Calculated properties

Task: estimate the PBEsol result for SrZn2Al5 (space group Immm, no. 71).
Answer: θD^el 399.1 K

Q: What does r2SCAN give for ScGa11Ge6O30 (space group P1, no. 1)?
A: The θD^el is 534.9 K.

Task: estimate the PET-OMat-S (machine-learned potential) result for VZnHgGa (space group Pmmm, no. 47).
Answer: θD^el 271.2 K

Q: What does PBEsol give for CsAuH3 (space group I4/mmm)?
A: The θD^el is 143.6 K.

Q: What does r2SCAN give for Mg2NbN3 (space group C2/c, no. 15)?
A: The θD^el is 620.4 K.

Task: estimate the PBEsol result for NbCuAl (space group I4mm, no. 107).
Answer: θD^el 453.8 K

Task: estimate the PBEsol result for HfGeO4 (space group I41/amd, no. 141).
Answer: θD^el 513.0 K

Q: What does r2SCAN give for Au4Ag3CdIn (space group Cm, no. 8)?
A: The θD^el is 162.1 K.

Q: What does PET-OMat-S (machine-learned potential) give for Ca4AgAu2Bi (space group R-3m)?
A: The θD^el is 169.7 K.

Q: What does PBEsol give for Ta2Ir2AlSb (space group I-42d)?
A: The θD^el is 314.7 K.

Q: What does PET-OMat-S (machine-learned potential) give for Ag2FeSnS4 (space group Pmn21) (remark: not the ground state)?
A: The θD^el is 215.6 K.

Q: What does r2SCAN give for BaHBr2 (space group Pm)?
A: The θD^el is 143.6 K.